crystal & system & method & remark & log10 of the rate of crossing the barrier in s⁻¹ (from the gas at 1 Torr, per free site, 25 °C) & log10 of the rate of crossing the barrier in s⁻¹ (from the gas at 1 Torr, per free site, 250 °C) & log10 of the rate of crossing the barrier in s⁻¹ (from the gas at 1 Torr, per free site, 600 °C) & log10 of the rate constant of crossing the barrier in s⁻¹ (from the adsorbed state, 25 °C) & log10 of the rate constant of crossing the barrier in s⁻¹ (from the adsorbed state, 250 °C) & log10 of the rate constant of crossing the barrier in s⁻¹ (from the adsorbed state, 600 °C) \\
\hline
(101)-oriented α-cristobalite SiO2 with 4.9 single surface silanol groups per square nanometer & etch step (*NH)2(*O)SiF + HF(g) → (*NH)2SiF2 + *OH (HF breaking the Si-O back bond; NH in place of two of the site's O neighbours), simulation cell of 1.63 nm² & transition-state theory on RPBE//r²SCAN+rVV10 & r2SCAN+rVV10 missed its lab check on barriers & -24.6 & -13.1 & -7.0 & -20.2 & -6.4 & 0.9 \\